Computed values

Pd$_{5}$Sn (space group C2/m)
functional: PET-OMat-S (machine-learned potential)
enthalpy of formation: -0.37 eV atom⁻¹

BiPSe$_{2}$I$_{2}$ (space group Pm)
functional: rVV10
remark: without LO-TO splitting
top zone-centre optical mode: 294 1/cm

Sn$_{2}$PbSi (space group I$\bar{4}$2d), +2% uniaxial strain along [110]
functional: PBEsol
average volume per atom: 32.2 Å^3/atom

Mg$_{2}$Cu$_{3}$Ge (space group R$\bar{3}$m)
functional: SG4
DOS near E$_{F}$ (about ±0.2 eV): 0.270 states/eV per atom

Na$_{2}$CrSnI$_{6}$ (space group R3)
functional: LDA
DOS near E$_{F}$ (about ±0.2 eV): 0.343 states/eV per atom
near-E$_{F}$ spin polarization: 100 %
maximum site-projected spin moment: 3.568 μB

Sc$_{3}$TiIr$_{4}$ (space group P4/mmm)
functional: r²SCAN
phonon resistivity ρ$_{ph}$ perpendicular to c at room temperature: 22.14 uOhm cm
ρ$_{ph}$(300 K) along c: 7.839 uOhm cm
electronic mean free path at room temperature: 15.74 nm

cubic sodium sulfide
functional: PBEsol
average κ$_{L}$ at room temperature: 6.131 W/m-K
κ$_{l}$,avg (300 K, no isotope scattering): 6.149 W/m-K

ordered Sc$_{0.8}$In$_{0.2}$N (space group I4/m)
functional: PET-OMAD-S (machine-learned potential)
average volume per atom: 11.4 Å^3/atom

NaAlAsH (space group P6$_{3}$mc), -1% uniaxial strain along [11-20]
functional: HSE06
theoretical band gap: 2.73 eV

AuSnSb (space group P3m1), at 6 GPa
functional: HSE12s
DOS near E$_{F}$ (about ±0.2 eV): 0.356 states/eV per atom
mean Fermi speed: 13.37 10⁵ m/s

Ag2ZnGeS4 (space group I-42m, No. 121)
functional: rev-vdW-DF2
remark: doubtful: the pseudopotential, basis or grid may have caused an error
wavenumber of the lowest-lying optical phonon at the Brillouin zone centre (negative if imaginary): -54.77 1/cm

Ti$_{2}$NbMg (space group P4/mmm), on the lattice of Ti2NbIn
functional: LDA
DOS near E$_{F}$ (about ±0.2 eV): 1.286 states/eV per atom
mean Fermi speed: 2.641 10⁵ m/s